Calculated properties

RPBE run on In2Al5As7 in I-4m2 finished: hole effective mass m_h* harmonically averaged over directions = 0.209 m0
r2SCAN run on calcium magnesium nitride (Ca3Mg3N4) in P2/m, #10 (remark: doubtful) finished: hole effective mass m_h* harmonically averaged over directions = 1.778 m0
LAK run on Ca2NF (calcium nitride fluoride) in P-3m1, #164 (remark: doubtful) finished: hole effective mass m_h* harmonically averaged over directions = 5.138 m0
PBE run on BaCa2PAs in P4mm (remark: doubtful) finished: hole effective mass m_h* harmonically averaged over directions = 1.538 m0
PBEsol run on orthorhombic tridymite (silicon(IV) oxide) in C2221, #20, +3% uniaxial strain along [010] (remark: doubtful) finished: hole effective mass m_h* harmonically averaged over directions = 4.508 m0
PBEsol run on GaBO2S in Ima2, #46 finished: hole effective mass m_h* harmonically averaged over directions = 3.275 m0
r2SCAN run on lutetium aluminum oxide (LuAl3O6) in R3, #146, on the lattice of GaAl3O6 finished: hole effective mass m_h* harmonically averaged over directions = 1.905 m0
PBEsol run on TiO2 (titanium(IV) oxide) in Fm-3m, #225, on the lattice of HfO2 finished: hole effective mass m_h* harmonically averaged over directions = 0.576 m0; vs experiment: unstrained TiO2 (anatase, I41/amd): hole mass 0.8 m_e (298 K)
BLYP run on barium aluminum hafnium oxide (BaAl2HfO6) in P4/mmm, #123 finished: hole effective mass m_h* harmonically averaged over directions = 2.165 m0
r2SCAN+rVV10 run on copper scandium aluminum oxide (Cu2ScAlO4) in P-3m1, #164 (remark: doubtful) finished: hole effective mass m_h* harmonically averaged over directions = 2.066 m0
LDA run on InGa5P3As3 in Cm, #8, -2.25% biaxial strain in the (001) plane finished: hole effective mass m_h* harmonically averaged over directions = 0.161 m0
LDA run on calcium zinc phosphide (CaZn2P2) in P-3m1, #164, +2% biaxial strain in the (0001) plane finished: hole effective mass m_h* harmonically averaged over directions = 0.235 m0, ΔE vs. the undeformed cell = 8.168 meV/atom, mean in-plane normal stress in the tension-positive convention = 3.507 GPa
PBEsol run on Sb2O2ClBr, 2D slab, +1.2% uniaxial strain in its plane, at right angles to a shortest lattice vector finished: hole effective mass m_h* harmonically averaged over directions = 0.645 m0, ΔE vs. the undeformed cell = 0.724 meV/atom, σ_2D (uniaxial, tensile positive) = 0.901 N/m
r2SCAN run on Zn5SSe2Te2 in Imm2, #44 finished: hole effective mass m_h* harmonically averaged over directions = 0.277 m0
PBE+D3(BJ) run on W4Se7Te in P3m1, #156, +1.5% biaxial strain in the (0001) plane finished: hole effective mass m_h* harmonically averaged over directions = 0.985 m0, ΔE vs. the undeformed cell = 6.025 meV/atom, mean in-plane normal stress in the tension-positive convention = 3.156 GPa
r2SCAN run on BaSrHfZrO6 in Pmmm, +1% uniaxial strain along [001], other dimensions held (remark: doubtful) finished: hole effective mass m_h* harmonically averaged over directions = 1.303 m0